Computed values

MACE-MPA-0 (machine-learned potential) run on RhCo3 [P63/mmc], (0001) surface, 8.1 Å film finished: surface formation energy = 2.09 J m-2
r2SCAN run on (010) AgAl2SiSr surface [#44], 4.4-Å-thick slab finished: surface formation energy = 0.92 J m-2
LDA run on (100) CuGa2LaZn surface [#119], 8.5-Å-thick slab (remark: doubtful: it includes the strain energy of another functional's geometry) finished: surface formation energy = 1.46 J m-2
HSE06 run on MgZrSn [P4/nmm], (100) surface, 10.2 Å film (remark: doubtful: it includes the strain energy of another functional's geometry) finished: surface formation energy = 1.34 J m-2
LDA run on (100) Ni2Pu2Sn surface [#127], 10.6-Å-thick slab (remark: not the ground state; doubtful: it includes the strain energy of another functional's geometry) finished: surface formation energy = 1.63 J m-2
r2SCAN+rVV10 run on ScNi2Ga [Fm-3m], (110) surface, 4.2 Å film finished: surface formation energy = 1.57 J m-2
HSE06 run on (100) CuRh3 surface [#139], 9.3-Å-thick slab (remark: doubtful: it includes the strain energy of another functional's geometry) finished: surface formation energy = 2.26 J m-2
HSE06 run on CaY2Au2CuIn3 [Amm2], (110) surface, 5.4 Å film (remark: doubtful: it includes the strain energy of another functional's geometry) finished: surface formation energy = 1.13 J m-2
SevenNet-0 (machine-learned potential) run on (11-20) AsC2SbTa4 surface [#187], 6.6-Å-thick slab finished: surface formation energy = 1.60 J m-2
LDA run on (11-20) Ba2CuNi surface [#160], 8.6-Å-thick slab (remark: doubtful: it includes the strain energy of another functional's geometry) finished: surface formation energy = 0.87 J m-2
PET-OMat-S (machine-learned potential) run on Sc2GeS [R-3m], (10-10) surface, 5.4 Å film finished: surface formation energy = 1.37 J m-2
HSE06 run on (100) Ag3Sn surface [#139], 4.2-Å-thick slab (remark: doubtful: it includes the strain energy of another functional's geometry) finished: surface formation energy = 0.72 J m-2
r2SCAN run on LaRuAsO [P4/nmm], (100) surface, 4.1 Å film finished: surface formation energy = 1.35 J m-2
MACE-MPA-0 (machine-learned potential) run on (010) Pd4Pt5 surface [#71], 4.1-Å-thick slab finished: surface formation energy = 1.89 J m-2
HSE06 run on (010) MgTe4Y2 surface [#12], 10.6-Å-thick slab finished: surface formation energy = 0.50 J m-2
HISS run on Sc2SbTe [R-3m], (11-20) surface, 6.2 Å film (remark: doubtful: it includes the strain energy of another functional's geometry) finished: surface formation energy = 0.94 J m-2
PBEsol run on (11-20) mitrofanovite Pt3Te4 surface [#166], 8.0-Å-thick slab finished: surface formation energy = 0.96 J m-2
HSE12s run on (100) GdGeSc surface [#139], 4.2-Å-thick slab (remark: doubtful: it includes the strain energy of another functional's geometry) finished: surface formation energy = 1.20 J m-2
PBEsol run on U3O8 [P-62m], (10-10) surface, 17.6 Å film finished: surface formation energy = 0.80 J m-2
PBEsol run on (110) Se3Ta2 surface [#11], 5.9-Å-thick slab finished: surface formation energy = 0.46 J m-2
r2SCAN+SOC run on KCdBiCl6 [P312], (11-20) surface, 3.5 Å film (remark: doubtful: it includes the strain energy of another functional's geometry) finished: surface formation energy = 0.22 J m-2
GAM run on (11-20) AsCoO6Sr surface [#149], 7.3-Å-thick slab (remark: doubtful: it includes the strain energy of another functional's geometry) finished: surface formation energy = 0.58 J m-2
r2SCAN run on (110) Fe4GaHf5 surface [#123], 8.8-Å-thick slab (remark: doubtful) finished: surface formation energy = 2.01 J m-2
SevenNet-0+D3(BJ) (machine-learned potential) run on (010) InLiMgO3 surface [#44], 4.3-Å-thick slab finished: surface formation energy = 1.12 J m-2
HSE06 run on (101) EuFe2Si2 surface [#139], 3.6-Å-thick slab (remark: doubtful: it includes the strain energy of another functional's geometry) finished: surface formation energy = 1.33 J m-2
vdW-DF3-opt2 run on Ti3Ni5 [P4/mmm], (110) surface, 10.8 Å film (remark: doubtful: it includes the strain energy of another functional's geometry) finished: surface formation energy = 2.11 J m-2
r2SCAN+SOC run on (10-10) AsRhSc surface [#189], 22.7-Å-thick slab (remark: doubtful: it includes the strain energy of another functional's geometry) finished: surface formation energy = 1.65 J m-2
r2SCAN+SOC run on (100) MgPSn surface [#129], 8.8-Å-thick slab (remark: doubtful: it includes the strain energy of another functional's geometry) finished: surface formation energy = 0.52 J m-2
PBEsol run on (100) CoNi4 surface [#87], 8.2-Å-thick slab finished: surface formation energy = 2.98 J m-2
PBEsol run on (010) C2Sc2V surface [#15], 14.5-Å-thick slab finished: surface formation energy = 2.22 J m-2
PBEsol run on Ti6InSb2 [P-62m], (10-10) surface, 12.5 Å film finished: surface formation energy = 1.78 J m-2
PBEsol run on (100) trirutile O6Ta2V surface, 9.5-Å-thick slab (remark: not the ground state) finished: surface formation energy = 1.30 J m-2